Computed values

- elementary step HCOOH* → HCOO* + H* on CO-covered Ru(0001) with 5.9 preadsorbed CO per nm², lateral cell area: 1.02 nm²: harmonic transition-state theory on RPBE//rev-vdW-DF2 (remark: any barrier to entering the layer is left out) log10 γ (reaction probability per gas-phase collision with the surface, no blocking by the layer, 300 °C) -7.9